Crystal; Symmetry; Case; Functional; Remark; Result
aqueous cleavage of the Si-O bond of Si(OH)2-O in the ring Si(OH)2O(Si(OH)2O)3 (a cluster model of SiO2) by HF2⁻; -; 3 further explicit waters, etchant at 1 mol/L, associative path; LC-ωPBE-D3(BJ)/SMD//B3LYP-D4; "this method missed its lab check; in ωB97M-V/SMD it lies below a neighboring minimum, so is no barrier from that side"; "Gibbs energy of the third transition state relative to the separated reactants (H transfer, 25 °C) 17.7 kJ/mol; Gibbs energy of the fourth transition state relative to the separated reactants (Si-O breaks, 25 °C) 18.6 kJ/mol"
gaseous MoCpMe(CO)3⁺; -; doublet, cation of: tricarbonyl(cyclopentadienyl)(methyl)molybdenum; ωB97X-D3(BJ); -; zero-point energy 4.027 eV
amorphous In-Ga oxide (In:Ga = 1:1); -; O atom (bonded to 2 In and 1 Ga at 1.83 to 2.25 Å), defect-free, quenched sample 3; r²SCAN; "such values missed their lab check; a learned potential made the glass"; "quadrupole coupling C_Q of ¹⁷O 4.67 MHz; field-gradient asymmetry η 0.26"
substitutional fluorine impurity (F_O) in amorphous In-Ga-Zn-O of composition In:Ga:Zn = 1:3:6; -; at an O site originally bonded to Ga at 1.87 Å, Ga at 1.92 Å, Zn at 2.02 Å, In at 2.42 Å, Fermi level at the conduction band minimum, against ½F2 and ½O2; HISS; "a learned potential made the glass; not checked against measurements; one site in one model; may include the glass's own relaxation"; formation energy (charge +1) 0.07 eV
Al/Rh-terminated RhAl(110) with one Rh atom 0.2 Å below the surface replaced by B; -; -; r2SCAN+rVV10 on rescaled rev-vdW-DF2 geometries; the same calculation in rev-vdW-DF2 missed its lab check on pure metals; "substitution energy (B taken from gaseous BH3 minus 3/2 H2, Rh returned to solid Rh) 2.35 eV; segregation energy (from the like site 4.3 Å deep, negative if this site is favored) -1.48 eV"
pseudomorphic Fe overlayer on Co(0001); -; -; PBEsol; "the same calculation in r2SCAN+rVV10 missed its lab check on wetting; a layer relaxed to another structure in this method"; "energy per atom to add monolayer 1 from the unstrained bulk metal (negative if it wets) 0.21 eV; energy per atom to add monolayer 2 from the unstrained bulk metal 0.15 eV; change in surface energy from the first monolayer, against the bulk metal 0.65 J/m²; binding energy per atom of the first monolayer against free atoms (positive if bound) 5.45 eV; energy per atom to bury the first monolayer under the substrate's top layer -0.03 eV"
monoclinic HfO2; P21/c; interstitial Mo, in its lowest form at each charge; HSE06; not checked against measurements; "relaxation volume (charge +2, Fermi level at the valence band top) 8.3 Å³; relaxation volume (charge +2, Fermi level at the conduction band bottom) 8.5 Å³"
gaseous AsClBr2⁺; -; doublet, cation of: dibromochloroarsine; ωB97X-D3(BJ); -; "As-Cl distance 2.078 Å; As-Br distance (center to ligand) 2.229 Å; Br-As-Br angle 111 degrees; Br-As-Cl angle 109 degrees"
NH₂/NH-terminated amorphous Si₃N₄ (4.3 NH₂/nm², 4.3 NH/nm²); -; bis(ethylcyclopentadienyl)ruthenium adsorbed, 1.16 nm² cell; optB88-vdW//r2SCAN+rVV10; "not checked against measurements; crowded by its periodic images; one patch of a glass that a learned potential made; the slab has a lower form"; molecular adsorption energy (negative if bound) -1.08 eV
wurtzite ZnO with Be on 25% of the cation sites; -; (0001) film at -2% biaxial strain, one quasi-random Zn36Be12O48 cell, single domain; LDA; "the same calculation in r2SCAN+rVV10 missed its lab check; linear only in small strains"; piezoelectric constant d33,f of a clamped film (along its normal) 2.78 pm/V
the reaction CH3CH(CH3)OH* → CH3CH(CH3)O* + H* on Al-terminated Al3Ti(110); -; -; harmonic transition-state theory on rev-vdW-DF2; this method missed its lab check on barriers; "log10 of the forward rate constant in s⁻¹ (200 °C) 8.4; log10 of the forward rate constant in s⁻¹ (300 °C) 9.2; log10 of the forward rate constant in s⁻¹ (400 °C) 9.7; log10 of the backward rate constant in s⁻¹ (300 °C, per site at unit coverages) 1.1; log10 of the reaction probability per collision from the gas (300 °C) -0.6"
a single Rh adatom on Rh(111) with Al in a quarter of its top layer; -; -; transition-state theory on RPBE with PBEsol's prefactor; "not checked against measurements; the added element's arrangement is assumed"; "rate per path of hopping in the easiest direction (25 °C) 1.3e+06 s⁻¹; rate per path of hopping in the easiest direction (100 °C) 2.3e+07 s⁻¹; rate per path of hopping in the easiest direction (250 °C) 6.4e+08 s⁻¹; rate per path of hopping in the easiest direction (400 °C) 4.1e+09 s⁻¹"